First-principles data

La₂NH₃ (P4₂/mcm) | HSEsol | calculated E_gap: 1.46 eV
Tl₃TaS₄ (P-43m) | hybrid DFT (HSE06) | calculated E_gap: 4.20 eV [experiment: Tl3TaS4 (I-43m): band gap 2.6 eV]
SrMn₃O₄ (I-42m) | hybrid DFT (HSE06) | calculated E_gap: 1.58 eV
TlBiF₆ (R-3) | hybrid DFT (HSE06) | calculated E_gap: 3.16 eV
KPb₅F₁₁ (Amm2) | hybrid DFT (HSE06) | calculated E_gap: 4.56 eV
K3Na3As2 (Pn-3m) | hybrid DFT (HSE06) | calculated E_gap: 1.09 eV
TaNSe (P213) | hybrid DFT (HSE06) | calculated E_gap: 2.00 eV
BaAl₂Se₂S₂ (F222) | hybrid DFT (HSE06) | calculated E_gap: 4.42 eV
TbErCl₆ (P-3) | hybrid DFT (HSE06) (remark: 4f levels left out) | calculated E_gap: 5.21 eV
eskolaite (Cr₂O₃) | DFT (r2SCAN) | calculated E_gap: 2.58 eV [experiment: band gap 3.5 eV (eskolaite)]
SrCd₂I₆ (P-31m) | hybrid DFT (HSE06) | calculated E_gap: 3.57 eV
Cu₃FeS₈ (P2/m) | DFT-PBE | calculated E_gap: 0.00 eV